With RPBE//rev-vdW-DF2, we obtain for NO adsorbed on the Al-terminated NiAl(100) surface (remark: the same calculation in rev-vdW-DF2 missed its lab check on binding energies) a harmonic Gibbs free energy of adsorption at 10 Pa and 200 °C of -1.93 eV, a harmonic Gibbs free energy of adsorption at 10 Pa and 300 °C of -1.67 eV and a harmonic Gibbs free energy of adsorption at 10 Pa and 400 °C of -1.41 eV.